Simulation summary

Crystal & Space group & expt. & Method & Formation energy [eV/atom] \\
\hline
thallium tungstate & Pnma & Tl2WO4 (phase not stated): formation enthalpy -1159 kJ/mol, or -1.716 eV/atom (298 K) & r2SCAN meta-GGA & -1.75 \\
Cl2 F3 K1 Mo1 O1 & P-1 & - & rev-vdW-DF2 & -2.20 \\
Ba6SnNb4O18 & R-3m & - & r2SCAN meta-GGA & -3.09 \\
B4 magnesium selenide & - & MgSe (phase not stated): formation enthalpy -272.9 kJ/mol & r2SCAN meta-GGA & -1.48 \\
Ba1 La2 Mn1 Se5 & I4/mcm & - & r2SCAN meta-GGA & -2.06 \\
Ca2SnSiO4Br2 & P-1 & - & r2SCAN+rVV10 & -2.62 \\
phenakite-type lithium zinc vanadate & - & - & r2SCAN+U & -2.26 \\
F6 Lu1 Nd1 & P321 & - & r2SCAN meta-GGA & -4.40 \\
TiTeO4 & Pna21 & - & r2SCAN meta-GGA & -2.10 \\
Ag1 Ba2 Ca1 Hf3 O12 Ta1 & P1 & - & r2SCAN meta-GGA & -3.28 \\
RaHg2Te3 & Cmcm & - & r2SCAN+D4 & -0.70 \\
Ga1 N1 O2 Zn2 & Cmc21 & - & HSE06 hybrid DFT & -1.20 \\
Ni3 O5 Si1 & C2/m & - & r2SCAN meta-GGA & -1.70 \\
LiLu2AgMg8S12 & Pm & - & r2SCAN meta-GGA & -1.69 \\
Sr4Ga6O12Te & I-43m & - & r2SCAN meta-GGA & -2.39 \\
Ba3 Ir2 O9 & R3m & - & r2SCAN meta-GGA & -1.90 \\
Cd1 Mo3 Se4 & P-1 & - & r2SCAN meta-GGA & -0.56 \\
Cr1 O6 V2 Zr1 & R3 & - & r2SCAN meta-GGA & -2.81 \\
antimony selenide & C2/m & Sb2Se3 (Pnma): formation enthalpy -30.5 kcal/mol (298 K, high-temperature calorimetry) & r2SCAN+rVV10 & -0.27 \\
O8 Sn3 Zn2 & C2/m & - & r2SCAN meta-GGA & -1.71 \\
WMo2Se2S4 & Cmcm & - & HSE06+D3 & -0.88 \\
O7 Ti3 Zn1 & R3 & - & r2SCANh & -3.06 \\
ordered In0.5Al1.5O3 & R3 & - & r2SCAN meta-GGA & -2.90 \\
HgZnS2 & R3m & - & r2SCAN+rVV10 & -0.55 \\
Al7 Ge1 Sb7 Si1 Sn2 & P3m1 & - & r2SCAN+rVV10 & -0.15 \\
tetragonal Nb3Si & - & - & r2SCAN meta-GGA & -0.48 \\
F2 In1 & Fm-3m & - & r2SCAN+rVV10 & -2.26 \\
Al3 B1 S6 & P63 & - & r2SCAN meta-GGA & -1.02 \\
KVWO6 & Pna21 & - & r2SCAN meta-GGA & -2.44 \\
S1 Se5 & P2/c & - & r2SCAN meta-GGA & 0.03 \\
Cs1 O4 Pu1 & P21/c & - & r2SCAN meta-GGA & -2.42 \\
ordered Sc0.125Al0.875N & Cm & - & HSE06 hybrid DFT & -1.50 \\